DD-PBE0 on HSE06 geometries run on 2H-aluminium nitride, Li-Mg pair (Li_Al–Mg_Al), charge -1, spin 1, about Cs symmetry, nucleus: N with 3 Al at 1.90 to 1.91 Å and 1 Li at 2.23 Å, 3.48 Å from the atom with the most spin finished: isotropic ¹⁴N hfcc = 10.1 MHz, ¹⁴N anisotropic hyperfine constant b (A∥ = a + 2b) = 17.6 MHz, ¹⁴N nuclear quadrupole coupling constant = 5.57 MHz, local spin population from Voronoi analysis = 0.757 electrons
r²SCAN on HSE06 geometries run on boron nitride (BN) (space group F-43m), O-vacancy pair (O_N–Vac_B), charge +1, spin 3/2, about C3v symmetry, nucleus: N with 4 B at 1.56 to 1.57 Å, 2.41 Å from the atom with the most spin, mean of 6 alike (remark: a state with opposed spins is lower; not HSE06's ground state; in a test radical the isotropic part was over 25% off the all-electron value) finished: isotropic ¹⁴N hfcc = 2.94 MHz, ¹⁴N anisotropic hyperfine constant b (A∥ = a + 2b) = 1.14 MHz
r²SCAN on HSE06 geometries run on beta-trisilicon tetranitride (space group P63/m), Hg-on-Si substitution (Hg_Si), charge 0, spin 1, about Cs symmetry, nucleus: N with 2 Si at 1.73 Å and 1 Hg at 2.16 Å, with the most spin (remark: in a test radical the isotropic part was over 25% off the all-electron value) finished: isotropic ¹⁴N hfcc = 23.4 MHz, ¹⁴N anisotropic hyperfine constant b (A∥ = a + 2b) = 16.8 MHz
PBEsol on HSE06 geometries run on wurtzite gallium(III) nitride, B-Ca pair (B_Ga–Ca_Ga), charge 0, spin 1/2, about Cs symmetry, nucleus: N with 3 Ga at 1.96 Å, with the most spin finished: isotropic ¹⁴N hfcc = 19.9 MHz, ¹⁴N anisotropic hyperfine constant b (A∥ = a + 2b) = 28.9 MHz, ¹⁴N nuclear quadrupole coupling constant = 2.76 MHz, local spin population from Voronoi analysis = 0.640 electrons